{"compound": "C11H10BrF3N2O3S", "space_group": "P-1", "method": "r2SCAN+rVV10", "effective electron mass at 14° to the [011] direction [m_e]": 3.2, "effective electron mass at 12° to the [1−11] direction [m_e]": 13, "effective mass of conduction electrons along a direction inclined 12° to the reciprocal lattice vector a* [m_e]": 16}